adsorption structure of NO on bare, non-hydroxylated m-HfO2(001), molecularly adsorbed at 0.95 per nm²; r2SCAN+rVV10 (remark: the surface is metastable, as it has a lower form; a bond of the surface opens); shortest adsorbate–surface N–Hf distance: 2.25 Å; shortest adsorbate–surface O–Hf distance: 2.15 Å; shortest adsorbate–surface N–O distance: 1.30 Å; maximum adsorption-induced N–O bond length change: 0.251 Å